- Zr2PtNiSn2 (#160): PBE CBM effective mass 0.85 m_e